With r2SCAN+rVV10, we obtain for the Fe_V defect in VLi3OF5 (P1, No. 1) (1 in every 4 substituted) a total magnetic moment per cell of 7 μ_B and a largest local spin magnetic moment μ_spin of 3.051 μ_B.